First-principles data

Compound & Space group & Case & Functional & Calculated band gap [eV] \\
\hline
Ti$_{2}$W$_{2}$CN(100) slab & I-4m2, tetragonal & 4.2 Å thick layer & HSE06 hybrid DFT & 0.0 \\
AlInSi2S6 & P312 & - & HSE06+D3 & 2.7 \\
CaLa$_{2}$Cu$_{3}$ & P4/mmm, tetragonal & - & DFT-LDA & 0.0 \\
SnHgS$_{2}$ & P-3m1, trigonal & - & HSE06 hybrid DFT & 0.5 \\
TaSn & - & (001) film, about 11 Å thick, with Ga for the outermost Sn & HSE06 hybrid DFT & 0.0 \\
YbRu$_{2}$Si$_{2}$ & - & slab model of the (100) surface, ~8 Å thick, outermost Ru replaced by Fe & HSE06 hybrid DFT & 0.0 \\
CaPt$_{2}$GeSi & P4/nmm, tetragonal & - & r2SCAN meta-GGA & 0.0 \\
PdCu$_{4}$Zn$_{5}$(110) slab & P4/mmm, tetragonal & 6.3 Å thick layer & HSE06 hybrid DFT & 0.0 \\
Ag$_{3}$Te(100) slab & I4/mmm, tetragonal & 6.4 Å thick layer & r2SCAN meta-GGA & 0.0 \\
Ga2AsBi & I-42d & (110) surface, 10.6 Å film & HSE12s+SOC & 0.7 \\
InSbS$_{3}$ & C2/m, monoclinic & - & rVV10 & 1.0 \\
Pu$_{2}$Pt(001) slab & Pnma, orthorhombic & 9.2 Å thick layer & HSE06 hybrid DFT & 0.0 \\